DFT results

When a Ga atom (neighbours O at 1.84, 1.84 and 1.90 Å; nearest metal Ga at 2.73 Å; 2.52 Å from the defect) with the most spin in its sphere at an O vacancy (charge +1; the missing O was bonded to 3 Ga; nearest metals Ga at 2.1 Å, Ga at 2.5 Å, Ga at 2.6 Å, Zn at 2.7 Å and Ga at 3.5 Å) in amorphous multicomponent oxide with In, Ga and Zn cations in a mole ratio of 1:3:2 is calculated with HSE06 on r²SCAN geometries (remark: a learned potential made the glass; this form is never the stable one in HSE06), the local s spin magnetization inside the PAW sphere is 0.104 electrons, the on-site p spin magnetisation within the PAW radius is 0.104 electrons and the d-orbital spin population in the atom's PAW sphere is 0.012 electrons. When Ga solute occupying a host-atom site in the Σ5 (210)/[001] symmetric tilt GB of fcc Al (Ga at one atom per 0.18 nm² of GB, loading along the GB normal at 0 K, no Poisson relaxation, 32-site bicrystal cell, narrowest dimension 4.0 Å, GB separation 15 Å, strain from clean bicrystal length L0, σ > 0 in tension) is calculated with r2SCAN (remark: not fully relaxed), the normal stress at 18% strain is 5.2 GPa. We ran r2SCAN on the (100) face of BaF2 (barium fluoride) (space group Fm-3m, #225) (15.5 Å fluorite-type slab cut with steps, 4.38 × 8.76 Å surface cell) (remark: may be a surface state) and found that its binding energy of the highest occupied state relative to the vacuum level is 7.75 eV. We ran r²SCAN+rVV10 on the band of the bend of OH bonded to two La (mixed with the bend of OH bonded to three La; the 3rd highest in wavenumber of 3 such; one mode per cell) at the reacting site before the step O-H* + MoO2Cl2 → O-MoO2Cl* + HCl on hydroxylated hexagonal La2O3(0001), with 10.0 OH per nm² (1.2 nm² cell) (remark: not checked against measurements; one of several forms of this termination) and found that its absolute IR intensity A per cell (E-field perpendicular to the surface) is 14 km/mol. When the band of the rock of CH3 bonded to C (mixed with the C-C stretch of CH3 bonded to C; the 2nd highest in wavenumber of 3 such; 3 modes per cell) at the reacting site after the step N-H* + Hf(NEtMe)4 → N-Hf(NEtMe)3* + HNEtMe on (101) facet of SiO2 (α-cristobalite) terminated by NH2 at an areal density of 4.9 nm⁻² (1.6 nm² surface cell) is calculated with r²SCAN+rVV10 (remark: one of several forms of this termination; the product may have lower forms), the fraction of the band's vibrational character from the assigned motion is 37 %. We ran r2SCAN on an O atom (bonded to 1 In, 1 Ga and 1 Zn at 1.82 to 2.09 Å) (the higher in coupling of 2 such) in amorphous multicomponent oxide with In, Ga and Zn cations in a mole ratio of 3:1:1 (melt-quench model no. 8, without defects) (remark: such values missed their lab check; a learned potential made the glass) and found that its electric quadrupole coupling constant C_Q of the O-17 nucleus is 4.68 MHz and its η (EFG) is 0.65. When the W(110)/wz-Zn0.67Mg0.33O(0001)/W(110) heterostructure under short-circuit conditions (8 ML (cation planes), zigzag-chain ordering of the minority cation, bcc W coherently strained to the film, one domain) is calculated with r²SCAN+rVV10 (remark: the same calculation in HSE06 missed its lab check; the electrode is strained by up to 5.7%; an interface reacted; carriers spilled into the film in r2SCAN+rVV10, so barriers and fields reflect a pinned band edge, not the interface), the electron SBH at the interface on the tail side of the polarization vector is -0.70 eV, the EC − EF at the interface that the polarisation points towards is 0.00 eV, the depth of the valence-band maximum below the electrode Fermi level (P away from the interface) is 2.84 eV and the hole barrier Φh at the interface with positive bound polarization charge is 2.14 eV. When the reaction Cu(CH3)* + H* → Cu* + CH4* on Al/Cu-terminated η2-CuAl(001) (axes b < c < a) is calculated with harmonic transition-state theory on rev-vdW-DF2 (remark: this method missed its lab check on barriers), the base-10 logarithm of the per-site reverse rate constant in s⁻¹ at 300 °C and unit coverages is 3.5. When F-43m AlAs containing 3.4×10²⁰ cm⁻³ of S_As defects (1.56% of As sites) (r2SCAN cell size and shape kept as before doping, periodically spaced neutral dopants, local point group -43m) is calculated with r2SCAN (remark: not checked against measurements), the avg. NN bond length at the S atom is 2.476 Å, the displacement Δr of S relative to the host lattice site is 0.00 Å and the average nearest-neighbor distance of the replaced atom in the undoped crystal is 2.459 Å. When the reaction SnCl4(g) → SnCl3* + Cl* (dissociative adsorption; SnCl3 goes to the Sn atom and Cl to the Ge atom) at neighbouring atoms of two dimers in one row (bare Ge and bare Sn) on otherwise H-terminated Ge(001)-(2×1) (2.56 nm² supercell) is calculated with HSE06-D3(BJ)//r²SCAN+rVV10 (remark: not checked against measurements), the reaction energy with the separated reactants as the zero of energy, to the product is -2.84 eV. When an In atom (bonded to 5 O; 3.56 Å from the defect) at an O vacancy holding two H (charge +2; as one H on metal and a hydroxyl; the missing O was bonded to 3 In and 1 Ga; nearest metals In at 2.1 Å, Ga at 2.2 Å, In at 2.2 Å, In at 2.5 Å and In at 3.4 Å) in In-Ga-O in the amorphous phase (In:Ga at. ratio 3:1) is calculated with r2SCAN (remark: such values missed their lab check, which had only other elements; a learned potential made the glass), the C_Q(¹¹⁵In) is -274 MHz and the η (EFG) is 0.36. When the elementary step CH3N(CH)CH3* → N(CH3)2* + CH* on the Al-terminated D0₂₃-ZrAl3(110) slab is calculated with r²SCAN+rVV10//rev-vdW-DF2 (remark: not checked against measurements), the ΔrE for separately adsorbed species is -1.54 eV. We ran HSE06 on r²SCAN geometries on an O atom (bonded to 3 In and 1 Ga at 2.02 to 2.33 Å) in amorphous In-Ga oxide (In:Ga = 1:1) (defect-free, quenched sample 6) (remark: such values missed their lab check; a learned potential made the glass) and found that its electric quadrupole coupling constant C_Q of the O-17 nucleus is 2.18 MHz. We ran harmonic transition-state theory on r²SCAN+rVV10//rev-vdW-DF2 on the reaction SiI3N(C(CH3)(NCH3))(CH3)* → Me-amd* + SiI3* on Co/Si-terminated CoSi2(110) (Me-amd: N,N'-dimethylacetamidinate) (remark: the same calculation in rev-vdW-DF2 missed its lab check on barriers; a lower, chelated state may have been missed; the saddle is mainly another motion than the bond's breaking; further bonds break past the saddle) and found that its log10 of the rate constant of the forward reaction in s⁻¹ at 200 °C is 7.2, its log10 of the rate constant of the forward reaction in s⁻¹ at 300 °C is 8.3 and its log10 of the rate constant of the forward reaction in s⁻¹ at 400 °C is 9.0. When C at a vacancy of Al near Al on Hf's site in Hf-Al compound HfAl (space group Cmcm, #63) is calculated with r2SCAN (remark: not checked against measurements), the formation energy relative to that of interstitial C next to a vacancy of Hf is -0.24 eV. We ran HSE06 on interstitial oxygen near the interface between amorphous Al2O3 and bixbyite In2O3(001) (a-Al2O3 side, 0.4 Å from interface 2, nearest neighbors 2 Al and 1 In (q = +2), 4 Al (q = -2)) (remark: one site in one model; the glass itself may hold the carrier; the defect moves or rebonds away from this site; its depth differs with its charge; a lower state of another sort isn't counted; this method missed its lab check; includes rebonding) and found that its ΔQ (+2/+1) is 9.2 amu^½ Å.